Simulation summary

When a C atom (in C12H33HfN4; bonded to 2 H, N and C; C-N 1.48 Å, C-C 1.51 Å) of reacted Hf(NEtMe)4 (turned into C12H33HfN4 (with H from the slab, on O)) on (0001) surface of α-quartz (SiO2) with 9.7 geminal silanol groups per nm² (coverage 0.70 per nm²) is calculated with r²SCAN ΔSCF on r²SCAN+rVV10 geometries (remark: not checked against measurements; other products may be lower), the carbon 1s core-electron binding energy shift (ΔCEBE) from C bonded to 2 H, N and C in gaseous tetrakis(ethylmethylamino)hafnium is 0.72 eV, the initial-state part of the C 1s shift (relative to C bonded to 2 H, N and C in gaseous Hf(NEtMe)4) is 1.21 eV and the final-state (screening) part of the C 1s shift (relative to C bonded to 2 H, N and C in gaseous Hf(NEtMe)4) is -0.49 eV.

When a C atom (in C2H6Al; bonded to 3 H and Al; one of 2 alike) of reacted AlMe3 (split into C2H6AlCl (with Cl from the slab, with no bond to the surface) and CH3 (on Si)) on Cl-capped Si(111) with Cl bonded 1:1 to the top-layer Si atoms (coverage 0.87 per nm²) is calculated with HSE06 ΔSCF on r²SCAN+rVV10 geometries (remark: not checked against measurements; other products may be lower), the C 1s core-level shift (CLS) referenced to C coordinated by 3 H and Al in the free AlMe3 molecule is -0.74 eV.

When a C atom (in C2F3O2; bonded to 2 O and C) of reacted CF3COOH (split into C2F3O2 (on Al) and H (on O)) on clean (0001)-oriented α-Al2O3 surface (coverage 0.73 per nm²) is calculated with HSE06 ΔSCF on r²SCAN+rVV10 geometries (remark: not checked against measurements; other products may be lower; less sure, as electrons probably drifted into a level that the hole pulls down), the chemical shift ΔE_b of the carbon 1s binding energy relative to carbon bonded to 2 oxygen atoms and to carbon in CF3COOH vapour is -1.92 eV.

When a C atom (bonded to 3 H and Si; one of 2 alike) of intact adsorbed SiMe2(NMe2)2 on fluorinated monoclinic HfO2(-111), with 18.3 F per nm² (coverage 0.76 per nm²) is calculated with HSE06 ΔSCF on r²SCAN+rVV10 geometries (remark: not checked against measurements; the surface is metastable, as it has a lower form; a bond of the surface opens), the C 1s core-level shift with respect to C bound to 3 H and Si in gaseous bis(dimethylamino)dimethylsilane is 2.60 eV.

We ran r²SCAN ΔSCF on r²SCAN+rVV10 geometries on a C atom (in C2H5S; bonded to 3 H and C) of reacted EtSH (split into C2H5S (on N and Si) and H (on Si)) on bare β-Si3N4 (0001) surface (coverage 0.67 per nm²) (remark: not checked against measurements; the surface is metastable, as it has a lower form; other products may be lower) and found that its C 1s core-electron binding energy shift (ΔCEBE) from C bonded to 3 H and C in an isolated EtSH molecule is -0.13 eV, its initial-state part of the C 1s shift (relative to C bonded to 3 H and C in gaseous EtSH) is 1.16 eV and its final-state (screening) part of the C 1s shift (relative to C bonded to 3 H and C in gaseous EtSH) is -1.29 eV.

When a C atom (in C9H9O3Ru; bonded to 3 C and Ru; one of 2 alike) of the adsorbed product of the step Ru(dmbd)(CO)3 → C9H9O3Ru* + H* (Ru(dmbd)(CO)3 dissociates at a C-H bond of one of the diene's methyls; dmbd = 2,3-dimethylbutadiene) on Ru(0001) with one hcp-bound O atom per four top-layer Ru atoms (2×2 periodicity) (coverage 0.99 per nm²) is calculated with PBEsol ΔSCF on r²SCAN+rVV10 geometries (remark: not checked against measurements; the product may have lower forms), the core-level C 1s binding-energy shift (relative to C bonded to 3 C and Ru in gaseous Ru(dmbd)(CO)3, after adding the adsorbate-free surface's work function) is -1.04 eV.

When a C atom (bonded to H, 2 C and Hf; one of 10 alike) of intact adsorbed HfCp2Cl2 on clean Mo(110) (coverage 0.89 per nm²) is calculated with r²SCAN ΔSCF on r²SCAN+rVV10 geometries (remark: not checked against measurements; at best metastable, as a reacted form is lower; a charge-transfer final state, so the main line may lie higher), the core-level C 1s binding-energy shift (relative to C bonded to H, 2 C and Hf in gaseous HfCp2Cl2, after adding the adsorbate-free surface's work function) is -0.76 eV and the final-state (screening) part of the C 1s shift (relative to C bonded to H, 2 C and Hf in gaseous HfCp2Cl2, after adding the adsorbate-free surface's work function) is -2.05 eV.